## BiCrO3 (space group R3c)
LAK results
magnetization M: 0.00 μB/atom
observed: BiCrO3 (C2/c): saturation moment per atom = 0.01 μB (in a saturating field, approximate weak net moment of antiferromagnet, below 120 K)

## HfFe2Pd9 (space group P-3m1)
PBEsol results
remark: not the ground state
magnetization M: 0.72 μB/atom

## CoPt3Ni4 (space group P4/mmm)
TASK results
magnetization M: 0.80 μB/atom

## HfTiV4Mn6 (space group I4/mmm)
PBEsol results
magnetization M: 0.08 μB/atom

## Mn3FeNi2 (space group P4/mmm), (110) plane strained biaxially by +3%
vdW-DF-cx results
remark: doubtful: the cells may be in different spin or electronic states, so their differences needn't come from the stated change
magnetization M: 2.40 μB/atom

## Pt2CoNi (space group C2/m)
MS0 results
magnetization M: 0.82 μB/atom

## TiAuAg2 (space group I4/mmm), on the lattice of ScAuAg2
PBEsol results
magnetization M: 0.17 μB/atom

## Ca2Mn4PbGe3 (space group Amm2), with the lattice vectors of Ba2Mn4PbGe3
SOGGA results
magnetization M: 0.92 μB/atom

## Fe3Ag3O4 (space group R-3m)
HSE06 results
remark: not the ground state
magnetization M: 1.10 μB/atom

## Ta2CrMn3 (space group R-3m)
PBEsol results
magnetization M: 0.42 μB/atom

## Sc4TiVPd6 (space group C2/m)
PBEsol results
magnetization M: 0.25 μB/atom

## HfV2SSe5 (space group P3m1)
LDA results
magnetization M: 0.20 μB/atom

## IrNi2MgB (space group P4/mmm), on the lattice of IrNi2InB
optB86b-vdW results
magnetization M: 0.00 μB/atom

## CoZrF6 (space group R-3)
PBEsol+SOC results
magnetization M: 0.37 μB/atom

## MnCo2Ga3 (space group P4/mmm), biaxially strained by -3.6% in the (110) plane, cell otherwise fixed
HSE06 results
magnetization M: 0.57 μB/atom

## rock salt CrC, biaxially strained by +1.6% in the (110) plane, cell otherwise fixed
HSE06 results
magnetization M: 0.98 μB/atom